Simulation summary

| Formula | Space group | Method | Result |
|---|---|---|---|
| Ti2NbMn3 | P4/mmm, No. 123 | DFT-r2SCAN | Ti magnetic moment -0.57 μB; Nb magnetic moment -0.24 μB |
| WFe3 | Immm, No. 71 | DFT-r2SCAN | W magnetic moment -0.50 μB |
| RbPuSiS4 | P-1, No. 2 | r2SCAN+rVV10 | Pu magnetic moment 4.76 μB |
| KCrSeS | R3m, No. 160 | DFT-r2SCAN | Cr magnetic moment 2.91 μB; Se magnetic moment -0.11 μB; S magnetic moment -0.08 μB |
| NaCu3VS4 | P-43m, No. 215 | DFT-r2SCAN | V magnetic moment 0.89 μB |
| Cs3CePu2Se6 | C2/m | r2SCAN+rVV10 | Ce magnetic moment 1.03 μB; Pu magnetic moment 4.84 μB |
| Mo2NiIr | Pmm2, No. 25 | DFT-r2SCAN | Ni magnetic moment 0.14 μB |
| Ag3NpCl7 | Cm | r2SCAN+rVV10 | Np magnetic moment 2.88 μB |
| La2TcO6 | P21/c, No. 14 | DFT-r2SCAN | Tc magnetic moment 0.50 μB |
| BaCe2ZnS5 | I4/mcm | DFT-r2SCAN | Ce magnetic moment 0.98 μB |
| MnHf3Te8 | R-3m | r2SCAN+rVV10 | Mn magnetic moment 3.87 μB |
| Fe2In2O7 | Fd-3m | r2SCAN+U | Fe magnetic moment 3.56 μB |
| Rb3La2PuTe6 | C2/m, No. 12 | r2SCAN+rVV10 | Pu magnetic moment 4.98 μB |
| EuNiIn2 | Cmcm, No. 63 | DFT-r2SCAN | Eu magnetic moment 6.79 μB; Ni magnetic moment -0.10 μB |
| Nb3WFe8 | P3m1, No. 156 | DFT-r2SCAN | W magnetic moment 0.26 μB |
| CuMoTeO6 | P21212, No. 18 | r2SCAN+rVV10 | Cu magnetic moment 0.70 μB |
| Sc8PtZn2 | C2/m, No. 12 | DFT-r2SCAN | Pt magnetic moment 0.03 μB |
| Y4CoCu3 | Pmm2, No. 25 | DFT-r2SCAN | Co magnetic moment 1.33 μB |
| Cs2CrCl4 | I4/mmm, No. 139 | r2SCAN+U+rVV10 | Cr magnetic moment 3.50 μB |
| Ce2PuN4 | Pbam | DFT-r2SCAN | Ce magnetic moment 0.17 μB; Pu magnetic moment 3.46 μB |
| Y3CoSn2 | Pnma, No. 62 | DFT-r2SCAN | Co magnetic moment 1.46 μB |
| Hf2FeIr | P4/mmm, No. 123 | DFT-r2SCAN | Hf magnetic moment -0.20 μB; Fe magnetic moment 1.56 μB; Ir magnetic moment 0.25 μB |
| CdGaWO5 | C2/c, No. 15 | r2SCAN+U | W magnetic moment 0.45 μB |
| Co2Ni5Pd | Immm, No. 71 | DFT-r2SCAN | Co magnetic moment 2.06 μB; Pd magnetic moment 0.23 μB |